transition-state theory on r2SCAN+rVV10 gives the reaction O-H* + BuCHCH2 → O-(BuCHCH2·H)* (BuCHCH2 = 1-hexene) on amorphous Al2O3 surface with an OH density of 7.2 nm⁻² (1.11 nm² slab cell, gas phase at 10 Pa) (remark: this method missed its lab check on sticking probabilities; one patch of a glass that a learned potential made; the product can fall back, so it assumes a further step that takes 1 s; the slab has a lower form) a log10 of the net rate per site in s⁻¹, ignoring competing reactions (150 °C) of -10.6, a log10 of the net rate per site in s⁻¹, ignoring competing reactions (250 °C) of -9.0, a log10 of the net rate per site in s⁻¹, ignoring competing reactions (350 °C) of -8.4 and a log10 of the net rate per site in s⁻¹, ignoring competing reactions (450 °C) of -9.3.
r2SCAN predicts that a metal with a share of the trapped electrons at an O vacancy holding one H (charge -1; with two electrons trapped on metals) in amorphous InGaZnO4 (remark: such values missed their lab check; a learned potential made the glass; some sites may ionize in a larger cell; some sites include a lasting rearrangement of the glass; most sites are probably less stable than at charge +1) has a size of the quadrupole coupling C_Q of ⁶⁷Zn (mean over the 3 sites where it's bonded to 4 O) of 12.0 MHz.
rev-vdW-DF2 gives the reaction Ru(CH2CHCHCH)(PhEt)* → Ru(PhEt)* + CH2CHCHCH* on Ru(10-15) (PhEt: ethylbenzene) (remark: this method missed its lab check) an activation barrier from the adsorbed reactant of 0.42 eV.
r2SCAN+rVV10 with its own Born charges and ε∞ gives a rutile TiO2/HfO2 (001) superlattice (1 and 3 cation planes in turn, stress-free, space group Cmmm, the ideal rutile cell's axes a ≤ b, single domain at 0 K and fixed strain) (remark: this method missed its lab check; undoped rutile TiO2 comes out much too soft) a static permittivity along a of 40.4, a static permittivity along b of 40.4 and a static permittivity along c of 50.5.
PBEsol ΔSCF on r2SCAN+rVV10 geometries predicts that a C atom (in C6H16HfN2; bonded to 3 H and N; C-N 1.47 Å) of reacted Hf(NEtMe)4 (split into C6H16HfN2 (on O and Si) and 2 × C3H8N (on Si)) on dried non-crystalline SiO2 with strained, surface-exposed Si and free OH at an areal density of 1.4 nm⁻² (coverage = 0.69/nm2) (remark: not checked against measurements; one small patch, and a learned potential made the glass; the surface is metastable, as it has a lower form; other products may be lower) has a core-level C 1s binding-energy shift (relative to C bonded to 3 H and N in gaseous Hf(NEtMe)4) of -0.17 eV.
PBE0-D3(BJ)//ωB97X-D3(BJ) gives an intermediate in the gas-phase formation of IrH2Cl3 from IrCl3 and H2 via oxidative addition (triplet PES, product bonds already made and reactant bonds still in place) (remark: not checked against measurements; strong spin-orbit coupling is left out) an enthalpy at 298 K relative to the separated reactants of -71.7 kJ/mol.
RPBE+D4 gives carbon at the coincidence interface joining Cu(111) to a graphene bilayer (interfacial area of 0.66 nm² per solute, 12:13 surface-cell matching, rotated 16.1°, strains of -1.5% and -1.5% applied to the graphene) (remark: the same calculation in r2SCAN missed its lab check; an idealized interface, with no sites tried inside the graphene) a Rice-Wang change in the work of separation per solute atom (negative if embrittling) (solute on the Cu fracture surface) of 0.02 eV.
r2SCAN gives rock salt Al0.67Sc0.33N with P on 8.33% of the anion sites (fully relaxed Al32Sc16P4N44 supercell, one special quasi-random structure) (remark: the same calculation in r2SCAN+rVV10 missed its lab check) an energy relative to the wurtzite phase of 259.4 meV per formula unit.
HSE06 ΔSCF predicts that an O atom (bonded to 2 Hf at 2.01 to 2.12 Å and 1 Al at 2.04 Å; 2.3 Å from the defect's centre; 1.0 Å into the amorphous HfO2 from the interface) at an O vacancy (charge 0; 1.0 Å into the amorphous Al2O3 from the interface) in a stack of amorphous HfO2 on amorphous Al2O3 (remark: atoms' shifts narrowly missed their lab check; one small model of the interface) has a core-level O 1s binding-energy shift (relative to the mean line inside the amorphous HfO2 without the defect) of -0.09 eV.
vdW-DF2 gives atomic F adsorbed on W(110), with half a layer of O in threefold hollows (2×1) (adsorbate loading of 0.88 per nm²) a shortest bond from adsorbate F to surface W of 2.13 Å.
LDA predicts that t-phase Hf0.25Zr0.75O2 (P42/nmc) with 6.25% Ba (cation-site basis) and 3.12% compensating O vacancies (O-site basis) (fully relaxed Zr23Hf7Ba2O62 supercell, one special quasi-random structure) (remark: the same calculation in r2SCAN+rVV10 missed its lab check; the tetragonal cell is distorted, and is tetragonal only on average; linear only in small fields) has a mean static permittivity (at fixed strain) of 32.8, a lowest principal static permittivity (at fixed strain) of 28.4, a middle principal static permittivity (at fixed strain) of 31.6 and a highest principal static permittivity (at fixed strain) of 38.3.
HSE06 gives wurtzite Al0.83Sc0.17N with La on 8.33% of the cation sites (stress-free, one quasi-random Al36Sc8La4N48 cell, single domain) (remark: not checked against measurements) a piezoelectric constant e33 of 2.07 C/m², a piezoelectric constant e31 of -0.64 C/m², a piezoelectric constant e15 of -0.41 C/m² and a piezoelectric constant e31,f of a clamped film of -1.59 C/m².
HSE06 on r2SCAN geometries gives an additional lanthanum atom in the amorphous SiO2 matrix (cell average, taking the minimum-energy configuration from each cell) (remark: not checked against measurements; a learned potential made the glass) a transition level above valence band (+3/+1) of 3.30 eV and a transition level above valence band (+1/0) of 5.66 eV.
a collision-limit estimate on CCSD(T)//PBE0-D3(BJ) gives the gas-phase reaction [GaMe]2 → 2 GaMe (remark: not checked against measurements; at the collision or kT/h limit) a log10 of an upper bound on the high-pressure rate constant in s⁻¹ (200 °C) of 13.0, a log10 of an upper bound on the high-pressure rate constant in s⁻¹ (300 °C) of 13.1 and a log10 of an upper bound on the high-pressure rate constant in s⁻¹ (400 °C) of 13.1.
CCSD(T)//PBE0-D3(BJ) predicts that the gas-phase reaction MoCl5(NH2Me) → MoCl5 + MeNH2 has a bond dissociation enthalpy at 298 K of 123.9 kJ/mol.
r2SCAN predicts that L21 CuAuZn2 (DFT-r2SCAN optimised crystal structure) (remark: the lattice has imaginary phonons at 295 K in one or more functionals) has a mean Fermi velocity of 14.5 ×10⁵ m/s.
r2SCAN predicts that SrMg [Pm-3m] (DFT-r2SCAN optimised crystal structure) has a mean Fermi velocity of 6.48 ×10⁵ m/s.
rev-vdW-DF2 gives a substitutional Ag impurity at a lattice site 2.5 Å beneath the (110) surface of Cu a height of Ag above the clean surface's top atoms of -2.43 Å, a displacement of Ag from the lattice site of 0.04 Å, a distance from Ag to the nearest Cu of 2.58 Å, a Bader charge of Ag of -0.17 e and a largest displacement of a host atom of 0.15 Å.
r2SCAN+rVV10 gives the ligand transfer Cl* + HCOOH → HCOO* + HCl, which hands HCOO to a top Mg atom (originally bonded to 5 Cl) on MgCl2(10-14) surface (cell area 1.56 nm²) (remark: this method missed its lab check on barriers; a lower path may exist) an activation barrier (from the adsorbed state) of 0.74 eV, a transition-state energy (relative to the separated reactants) of -0.35 eV, a reverse barrier (from the adsorbed products) of 0.03 eV and an overall barrier (largest rise from any state to a later one, desorption included) of 1.09 eV.
optB88-vdW//r2SCAN+rVV10 gives the reaction [C2H5O]* + MoCl5 → Cl* + [C2H5O]MoCl4 at a full inhibitor layer of ethanol (bound by EtOH + OH* → C2H5O* + H2O; 5.6 per nm²), less one molecule per cell, on Cu2O(100) with 5.6 bridging OH/nm² (model of native copper oxide) (supercell area of 1.43 nm²) (remark: not checked against measurements; other bonds change too) a reaction energy (from the separated reactants to the separated products) of -0.72 eV.
HSE06 predicts that H in an interstitial position in α-Ga2O3 (using elemental reference phases for the atomic chemical potentials) (remark: not checked against measurements) has a formation energy with Fermi level in mid gap of -0.29 eV, a most stable charge with Fermi level in mid gap of 1 e and a formation energy with Fermi level at valence band top (charge +1) of -2.61 eV.
PBE0-D3(BJ)/SMD//B3LYP-D4 predicts that the hydrolytic cleavage by liquid water of the Si–N bond in Si(OSiH3)2(NH2)-NHSiH3 (a molecular model of SiO_xN_y) (associative pathway in pure water, 3 extra explicit H2O) (remark: this method missed its lab check; the change with temperature is unreliable; ωB97M-V's Si-N barriers are far below those from measured etch rates) has a log10 of the Eyring rate per bond in s⁻¹ (80 °C, in pure water) of -0.4 and a log10 of the Eyring rate per bond in s⁻¹ (160 °C, in pure water) of 0.0.
HSE06 ΔSCF on r2SCAN geometries gives a Na atom occupying a Zn lattice site neighboring a Ga atom occupying a Zn lattice site in wurtzite ZnO [P6_3mc] (charge 0, atom: Ga with 4 O at 1.83 to 1.88 Å, part of the defect) (remark: such values missed their lab check, which had only other elements) a core-level Ga 2p binding-energy shift (relative to Ga on Zn's site at charge +1) of -0.53 eV.
harmonic transition-state theory on optB88-vdW//rev-vdW-DF2 gives the reaction RuCl2(CO)3* + Si* → RuCl(CO)3* + SiCl* on Ru/Si-terminated CsCl-type RuSi(110) (remark: the same calculation in rev-vdW-DF2 missed its lab check on barriers) a log10 of the forward rate constant in s⁻¹ (200 °C, per site at unit coverages) of 8.9, a log10 of the forward rate constant in s⁻¹ (300 °C, per site at unit coverages) of 9.5, a log10 of the forward rate constant in s⁻¹ (400 °C, per site at unit coverages) of 10.0 and a log10 of the backward rate constant in s⁻¹ (300 °C, per site at unit coverages) of 2.2.
RPBE-D3//r2SCAN+rVV10 predicts that MoOCl4 adsorbate on a bare silicon (100) substrate, p(2×2) buckled-dimer surface (intact molecule, surface coverage 0.85 nm^-2) (remark: the same calculation in r2SCAN+rVV10 missed its lab check; partly dissociated, with a bond stretched by over 18%; at best metastable, as a reacted form is lower in r2SCAN+rVV10) has an adsorption energy (negative if bound) of -3.45 eV.
ωB97M-V/SMD//B3LYP-D4 predicts that hydrolysis of Si(OSiH3)F2–OSiH3 (a cluster mimicking SiO2) at the Si–O bond promoted by H3PO4(aq) (associative pathway, 3 additional explicit waters, etchant concentration 1 mol/L) (remark: this method missed its lab check) has a Gibbs energy barrier at 25 °C (largest rise from the reactants or any minimum reached first) of 56.9 kJ/mol, a log10 of the Eyring rate per bond in s⁻¹ (25 °C, 1 mol/L of etchant) of 2.8 and a log10 of the second-order Eyring rate constant per bond in L mol⁻¹ s⁻¹ (25 °C, dilute limit) of 2.8.
RPBE predicts that H in an interstitial position neighboring a substitutional Si atom in alpha-Ge (experimental lattice constants, q = +1, C_3v point group) has a bond length H-Si (at the defect, 64-site cell, one k-point) of 1.566 Å.
HSE06 (partly with r2SCAN force constants) + T-matrix and Boltzmann transport predicts that an O atom occupying a C lattice site in 4H-SiC (4H host, 1 × 10^20 cm^-3 spin-1/2 defects of charge +1 on hexagonal carbon sites, scattering by free electrons and holes omitted) (remark: the same calculation in r2SCAN missed its lab check on dopants that give free carriers; leaves out scattering by the defect's spin or reorientation; from a small supercell, whose images affect the defect strongly) has a mean phonon-defect scattering rate from the mass change alone (2 THz) of 0.0014 ns⁻¹, a mean phonon-defect scattering rate from the mass change alone (3 THz) of 0.0073 ns⁻¹, a mean phonon-defect scattering rate from the mass change alone (4 THz) of 0.024 ns⁻¹, a mean phonon-defect scattering rate from the mass change alone (6 THz) of 0.13 ns⁻¹, a mean phonon-defect scattering rate from the mass change alone (8 THz) of 0.72 ns⁻¹ and a mean phonon-defect scattering rate from the mass change alone (12 THz) of 0.85 ns⁻¹.
r2SCAN+rVV10 predicts that cerium-doped Hf0.5Zr0.5O2 in the polar Pca2_1 phase, Ce on 18.8% of cation sites (fully relaxed Hf13Zr13Ce6O64 supercell, one special quasi-random structure) has a density of 7.963 g/cm³ and an effective polar phonon frequency of 279 cm-1.
PBEsol ΔSCF on r2SCAN+rVV10 geometries predicts that a C atom (bonded to 3 H and C; the lower in binding energy of 2 such) of intact adsorbed iPrOH on OH-terminated amorphous HfO2 (6.7 OH nm⁻²) (coverage = 0.84/nm2) (remark: its lab check passed, but had no case like this; one small patch, and a learned potential made the glass) has a core-level C 1s binding energy (from the vacuum level of the adsorbate-free surface, calibrated to one measured line) of 289.48 eV.
r2SCAN predicts that amorphous indium gallium zinc oxide (In:Ga:Zn = 1:3:6 in atomic ratio) with interstitial hydrogen (charge: -1, H–Zn bond: 1.68 Å, H–Ga bond: 1.89 Å, nearest O to H: 2.42 Å) (remark: a learned potential made the glass; this method's wavenumbers just missed their lab check) has a highest harmonic wavenumber of H of 1475 cm-1 and a Bader charge of H of -0.49 e.
LAK on r2SCAN geometries gives an In atom (neighbours O at 2.03, 2.04, 2.22 and 2.60 Å; H at 1.80 Å; nearest metal In at 3.32 Å; 1.8 Å from the defect) at an O vacancy holding one H (charge +1; as H on metal; the missing O was bonded to 4 In; nearest metals In at 2.0 Å, In at 2.1 Å, In at 2.2 Å, In at 2.8 Å and In at 3.7 Å) in a-In–Ga–Zn–O with cation ratio In:Ga:Zn = 4:1:1 (remark: such values missed their lab check, which had only other elements; a learned potential made the glass) a quadrupole coupling C_Q of ¹¹⁵In of 292 MHz and a field-gradient asymmetry η of 0.51.